DFT results

## Co at the interface of a Σ13 (510)[001] symmetric tilt bicrystal of fcc Cu, substituted for Cu, areal solute concentration 3.07 atoms/nm²
DFT (r2SCAN) results
shortest Co-Cu distance: 2.58 Å
Bader charge of the Co solute: 0.32 e
expansion normal to the boundary, relative to the clean one: -0.01 Å
magnetic moment of the Co solute: 1.98 μB